Co₃RuNi₄ (P4/mmm, #123) / PBEsol / magnetization M: 0.94 μB per atom